Formula, System, Method, Result
the third transition state in the aqueous cleavage of the Si-Si bond of SiH(GeH3)(SiH3)-SiH3 (a cluster model of SiGe) by OH⁻, "3 further explicit waters, etchant at 1 mol/L, associative path; at this point: H transfer", ωB97M-V/SMD//B3LYP-D4, intrinsic atomic orbital charge on the central Si 0.71 e; intrinsic atomic orbital charge on the leaving Si -0.08 e
third transition state in the aqueous cleavage of the Si-H bond of Si(GeH3)(SiH3)(OH)-H (a cluster model of SiGe) by F⁻, "3 further explicit waters, etchant at 1 mol/L, associative path; at this point: 2 H transfers", ωB97M-V/SMD//B3LYP-D4, intrinsic atomic orbital charge on the central Si 1.15 e; intrinsic atomic orbital charge on the leaving H -0.48 e
third transition state in the aqueous cleavage of the Si-H bond of Si(OSiH3)3-H (a cluster model of silicon's native oxide) by OH⁻, "3 further explicit waters, etchant at 1 mol/L, associative path; at this point: 2 H transfers", ωB97M-V/SMD//B3LYP-D4, intrinsic atomic orbital charge on the central Si 1.92 e; intrinsic atomic orbital charge on the leaving H -0.42 e
second intermediate in the cleavage of the Si–Ge bond of the SiGe cluster model SiHF₂-GeH₃ by OH⁻ in aqueous solution, "3 further explicit waters, etchant at 1 mol/L, associative path; at this point: with the bond broken and a new group on the center", ωB97M-V/SMD//B3LYP-D4, intrinsic atomic orbital charge on the central Si 1.79 e; intrinsic atomic orbital charge on the leaving Ge -0.40 e; Si-O Wiberg bond order (new bond) 0.88
the fourth transition state in the aqueous oxidation of the Si-Sn bond of SiF3-SnH3 (a cluster model of SiGeSn) by HO2⁻, "3 further explicit waters, etchant at 1 mol/L, multistep oxidation; at this point: H transfer", ωB97M-V/SMD//B3LYP-D4, intrinsic atomic orbital charge on the central Si 2.06 e; intrinsic atomic orbital charge on the leaving Sn -0.17 e
the second intermediate in the aqueous cleavage of the Si-Ge bond of Si(GeH3)F2-GeH3 (a cluster model of SiGe) by F⁻, "3 further explicit waters, etchant at 1 mol/L, associative path; at this point: with the bond broken and a new group on the center", ωB97M-V/SMD//B3LYP-D4, intrinsic atomic orbital charge on the central Si 1.67 e; intrinsic atomic orbital charge on the leaving Ge -0.41 e
"intermediate in the aqueous cleavage of the Si-C bond of Si(OH)3-C2H5 (a cluster model of a low-k film, as made or after a plasma) by water", "3 further explicit waters, in pure water, dissociative path; at this point: with the bond broken and nothing in its place", ωB97M-V/SMD//B3LYP-D4, intrinsic atomic orbital charge on the central Si 1.90 e; intrinsic atomic orbital charge on the leaving C -0.48 e
the third transition state in the aqueous cleavage of the Si-Si bond of SiH2(OH)-Si(OH)3 (a cluster model of silicon) by F⁻, "3 further explicit waters, etchant at 1 mol/L, associative path; at this point: 2 H transfers", ωB97M-V/SMD//B3LYP-D4, intrinsic atomic orbital charge on the central Si 1.43 e; intrinsic atomic orbital charge on the leaving Si 1.15 e
fourth transition state in the aqueous cleavage of the Si-Ge bond of Si(GeH3)2(OH)-GeH3 (a cluster model of SiGe) by water, "3 further explicit waters, in pure water, associative path; at this point: H transfer", ωB97M-V/SMD//B3LYP-D4, intrinsic atomic orbital charge on the central Si 1.11 e; intrinsic atomic orbital charge on the leaving Ge -0.18 e
second intermediate in the aqueous cleavage of the Si-Si bond of SiH(OSiH3)2-SiH3 (a cluster model of silicon's native oxide) by F⁻, "3 further explicit waters, etchant at 1 mol/L, associative path; at this point: with the bond broken and a new group on the center", ωB97M-V/SMD//B3LYP-D4, intrinsic atomic orbital charge on the central Si 1.74 e; intrinsic atomic orbital charge on the leaving Si -0.29 e; Si-F Wiberg bond order (new bond) 0.62
the third transition state in the aqueous cleavage of the Si-Si bond of SiF-Si across the dimer of a nine-atom cage cut from Si(100) and capped with H (a cluster model of silicon) by HF, "3 further explicit waters, etchant at 1 mol/L, associative path; at this point: H transfer", ωB97M-V/SMD//B3LYP-D4, intrinsic atomic orbital charge on the central Si 1.17 e; intrinsic atomic orbital charge on the leaving Si -0.27 e
third transition state in the aqueous cleavage of the Si-Si bond of SiH2(OH)-Si(SiH3)3 (a cluster model of silicon) by HF, "3 further explicit waters, etchant at 1 mol/L, associative path; at this point: H transfer", ωB97M-V/SMD//B3LYP-D4, intrinsic atomic orbital charge on the central Si 1.45 e; intrinsic atomic orbital charge on the leaving Si -0.44 e
second transition state in the aqueous cleavage of the Si-Ge bond of Si(GeH3)(OH)2-GeH3 (a cluster model of SiGe) by water (helped by F⁻), "3 further explicit waters, etchant at 1 mol/L, direct path with no adduct; at this point: H transfer", ωB97M-V/SMD//B3LYP-D4, intrinsic atomic orbital charge on the central Si 1.55 e; intrinsic atomic orbital charge on the leaving Ge -0.16 e
the third intermediate in the aqueous cleavage of the Si-Si bond of Si(SiH3)(OH)2-SiH3 (a cluster model of silicon) by water (helped by ethylenediamine), "3 further explicit waters, etchant at 1 mol/L, associative path; at this point: with the bond broken and a new group on the center", ωB97M-V/SMD//B3LYP-D4, intrinsic atomic orbital charge on the central Si 1.52 e; intrinsic atomic orbital charge on the leaving Si -0.28 e
second intermediate in the aqueous cleavage of the Si-P bond of SiH2(OH)-PH2 (a cluster model of phosphorus-doped silicon) by OH⁻, "3 further explicit waters, etchant at 1 mol/L, associative path; at this point: with the bond broken and a new group on the center", ωB97M-V/SMD//B3LYP-D4, intrinsic atomic orbital charge on the central Si 1.37 e; intrinsic atomic orbital charge on the leaving P -0.63 e
second intermediate in the aqueous cleavage of the Si-H bond of Si(GeH3)2(OH)-H (a cluster model of SiGe) by OH⁻, "3 further explicit waters, etchant at 1 mol/L, associative path; at this point: with the bond broken and a new group on the center", ωB97M-V/SMD//B3LYP-D4, intrinsic atomic orbital charge on the central Si 1.13 e; intrinsic atomic orbital charge on the leaving H -0.53 e
third transition state in the aqueous cleavage of the Si-Si bond of Si(SiH3)2(OH)-SiH3 (a cluster model of silicon) by HF, "6 further explicit waters, etchant at 1 mol/L, associative path; at this point: H transfer", ωB97M-V/SMD//B3LYP-D4, intrinsic atomic orbital charge on the central Si 1.10 e; intrinsic atomic orbital charge on the leaving Si -0.09 e
the second transition state in the aqueous cleavage of the Si-Si bond of Si(SiH3)3-SiH3 (a cluster model of silicon) by F⁻, "3 further explicit waters, etchant at 1 mol/L, direct path with no adduct; at this point: Si-O forms and H transfer", ωB97M-V/SMD//B3LYP-D4, intrinsic atomic orbital charge on the central Si 0.54 e; intrinsic atomic orbital charge on the leaving Si -0.03 e; Si-O Wiberg bond order (forming bond) 0.20
second intermediate in the cleavage of the Si–Ge bond of the SiGe cluster model Si(GeH₃)₂F-GeH₃ by OH⁻ in aqueous solution, "3 further explicit waters, etchant at 1 mol/L, associative path; at this point: with the bond broken and a new group on the center", ωB97M-V/SMD//B3LYP-D4, intrinsic atomic orbital charge on the central Si 1.17 e; intrinsic atomic orbital charge on the leaving Ge -0.42 e; Si-O Wiberg bond order (new bond) 0.80
the third intermediate in the aqueous cleavage of the Si-Si bond of Si(SiH3)2(OH)-SiH3 (a cluster model of silicon) by water, "4 further explicit waters, in pure water, associative path; at this point: with the bond broken and a new group on the center", ωB97M-V/SMD//B3LYP-D4, intrinsic atomic orbital charge on the central Si 1.01 e; intrinsic atomic orbital charge on the leaving Si -0.21 e
the intermediate in the aqueous cleavage of the Si-Si bond of SiH2-SiH2 in the ring SiH2(SiH2)3 (a cluster model of amorphous silicon) by OH⁻, "3 further explicit waters, etchant at 1 mol/L, direct path with no adduct; at this point: with the bond broken and a new group on the center", ωB97M-V/SMD//B3LYP-D4, intrinsic atomic orbital charge on the central Si 0.85 e; intrinsic atomic orbital charge on the leaving Si -0.37 e; Si-O Wiberg bond order (new bond) 0.74
"second intermediate in the aqueous cleavage of the Si-Si bond of Si(OH)-Si at a corner of a ten-atom cage cut from silicon and capped with H, as on a (111) face (a cluster model of silicon) by water", "3 further explicit waters, in pure water, associative path; at this point: with the bond broken and a new group on the center", ωB97M-V/SMD//B3LYP-D4, intrinsic atomic orbital charge on the central Si 1.10 e; intrinsic atomic orbital charge on the leaving Si -0.28 e
second intermediate in the aqueous cleavage of the Si-H bond of Si(NH2)3-H (a cluster model of hydrogen-rich nitride or polysilazane) by OH⁻, "3 further explicit waters, etchant at 1 mol/L, associative path; at this point: with the bond broken and a new group on the center", ωB97M-V/SMD//B3LYP-D4, intrinsic atomic orbital charge on the central Si 1.79 e; intrinsic atomic orbital charge on the leaving H -0.62 e; Si-O Wiberg bond order (new bond) 0.80
the third transition state in the aqueous cleavage of the Si-C bond of Si(OH)3-CH2SiH3 (a cluster model of SiC or SiCO) by acid hydrolysis with H3O⁺, "3 further explicit waters, etchant at 1 mol/L, dissociative path; at this point: H transfer", ωB97M-V/SMD//B3LYP-D4, intrinsic atomic orbital charge on the central Si 1.90 e; intrinsic atomic orbital charge on the leaving C -0.89 e
third transition state in the aqueous cleavage of the Si-Si bond of Si(OH)3-SiH3 (a cluster model of silicon) by NH3, "3 further explicit waters, etchant at 1 mol/L, associative path; at this point: H transfer", ωB97M-V/SMD//B3LYP-D4, intrinsic atomic orbital charge on the central Si 1.91 e; intrinsic atomic orbital charge on the leaving Si -0.06 e
third activated complex of the reaction in which an aqueous OH⁻ ion breaks the silicon–tin bond of the SiGeSn model compound Si(OH)₃-SnH₃, "3 further explicit waters, etchant at 1 mol/L, associative path; at this point: H transfer", ωB97M-V/SMD//B3LYP-D4, intrinsic atomic orbital charge on the central Si 1.90 e; intrinsic atomic orbital charge on the leaving Sn 0.22 e
third transition state in the aqueous cleavage of the Si-Si bond of SiH2(OH)-SiH(SiH3)2 (a cluster model of silicon) by F⁻, "3 further explicit waters, etchant at 1 mol/L, associative path; at this point: H transfer", ωB97M-V/SMD//B3LYP-D4, intrinsic atomic orbital charge on the central Si 1.43 e; intrinsic atomic orbital charge on the leaving Si -0.24 e
the third transition state in the aqueous cleavage of the Si-Ge bond of Si(GeH3)(OH)2-GeH3 (a cluster model of SiGe) by water (helped by H3PO4), "3 further explicit waters, etchant at 1 mol/L, associative path; at this point: 2 H transfers", ωB97M-V/SMD//B3LYP-D4, intrinsic atomic orbital charge on the central Si 1.55 e; intrinsic atomic orbital charge on the leaving Ge -0.13 e
the second intermediate in the aqueous cleavage of the Si-Ge bond of SiH(GeH3)2-GeH3 (a cluster model of SiGe) by water, "3 further explicit waters, in pure water, associative path; at this point: with the bond broken and a new group on the center", ωB97M-V/SMD//B3LYP-D4, intrinsic atomic orbital charge on the central Si 0.73 e; intrinsic atomic orbital charge on the leaving Ge -0.34 e; Si-O Wiberg bond order (new bond) 0.73
third transition state in the aqueous cleavage of the Si-Si bond of Si(GeH3)(SiH3)(OH)-SiH3 (a cluster model of SiGe) by F⁻, "3 further explicit waters, etchant at 1 mol/L, associative path; at this point: H transfer", ωB97M-V/SMD//B3LYP-D4, intrinsic atomic orbital charge on the central Si 1.14 e; intrinsic atomic orbital charge on the leaving Si -0.08 e
"third transition state in the aqueous cleavage of the Si-Si bond of SiH2-Si on an edge of a ten-atom cage cut from silicon and capped with H, as on a (100) face (a cluster model of silicon) by OH⁻", "3 further explicit waters, etchant at 1 mol/L, associative path; at this point: H transfer", ωB97M-V/SMD//B3LYP-D4, intrinsic atomic orbital charge on the central Si 0.88 e; intrinsic atomic orbital charge on the leaving Si -0.17 e
third transition state in the aqueous cleavage of the Si-Si bond of Si(SiH3)2(OH)-SiH3 (a cluster model of silicon) by OH⁻ with N(CH3)4⁺, "3 further explicit waters, etchant at 1 mol/L, its parts already together, associative path; at this point: H transfer", ωB97M-V/SMD//B3LYP-D4, intrinsic atomic orbital charge on the central Si 1.05 e; intrinsic atomic orbital charge on the leaving Si -0.06 e